Computed values

| compound | space group | case | method | result |
|---|---|---|---|---|
| Li5NBr2 | Immm, No. 71 | strained +1.12% in shear between [010] and [100] | PBEsol | lowest q = 0 optical phonon frequency ν_opt (minus sign if imaginary) 80.21 cm^-1 |
| AlKGeO4 | I-4, No. 82 | at the lattice parameters of KAlSiO4 | HSE06 | lowest q = 0 optical phonon frequency ν_opt (minus sign if imaginary) 108.0 cm^-1 |
| Al2Ag2Se3Te | C2, No. 5 | biaxially strained by -2% in the (001) plane | r2SCAN | lowest q = 0 optical phonon frequency ν_opt (minus sign if imaginary) 21.87 cm^-1; relative permittivity εr (electronic contribution, averaged over directions) 6.537; orientationally averaged refractive index in the long-wavelength limit 2.557 |
| Ga2Cd2CaN4 | Cm, No. 8 | - | PBEsol | lowest q = 0 optical phonon frequency ν_opt (minus sign if imaginary) 65.23 cm^-1 |